Simulation summary

arsenic(III) sulfide, isolated sheet, uniaxial strain of +2% in the sheet plane, transverse to the shortest primitive vector, no Poisson relaxation by PBE+D3(BJ) -> E_vac − E_CBM 3.4 eV
SnSSe, sheet by PBE+D3(BJ) (remark: doubtful) -> E_vac − E_CBM 5.1 eV
BiSbI6, isolated sheet, +0.8% in-plane biaxial strain by WC -> E_vac − E_CBM 3.9 eV
CdSeMoO6, isolated sheet, -1.5% in-plane biaxial strain by WC -> E_vac − E_CBM 5.4 eV
WMoSe4, isolated sheet by r2SCAN -> E_vac − E_CBM 3.9 eV
molybdenum disulphide, isolated sheet, -1.2% in-plane biaxial strain by HSE06@PBE -> E_vac − E_CBM 3.6 eV
MoSe2, sheet, +1.5% biaxial strain in its plane by HSE06 -> E_vac − E_CBM 4.1 eV
GeO, sheet by PBEsol -> E_vac − E_CBM 3.5 eV
W2SeS3, sheet by PBEsol (remark: doubtful) -> E_vac − E_CBM 3.4 eV
BiSbTe3, isolated sheet, +1.5% in-plane biaxial strain by PBE+D3 -> E_vac − E_CBM 3.9 eV
CdGeI6, sheet by PBE -> E_vac − E_CBM 5.7 eV
Sn3Se5S, isolated sheet, +3% in-plane biaxial strain by r2SCAN+rVV10 (remark: doubtful) -> E_vac − E_CBM 5.3 eV
Zr3Cl4F2, isolated sheet by HSE06@PBE -> E_vac − E_CBM 2.4 eV
WSSe, sheet, +1.5% biaxial strain in its plane by PBE0@PBE (remark: doubtful) -> E_vac − E_CBM 2.9 eV
lead selenide, isolated sheet, +1.2% in-plane biaxial strain by PBEsol -> E_vac − E_CBM 3.3 eV
CuF2, sheet, +1.2% biaxial strain in its plane by PBEsol+U -> E_vac − E_CBM 5.9 eV